Computed values

We ran r2SCAN0 on AuGa<sub>3</sub>As<sub>2</sub>Se<sub>2</sub> in P-4m2, #115 and found that its computed smallest direct gap is 1.342 eV.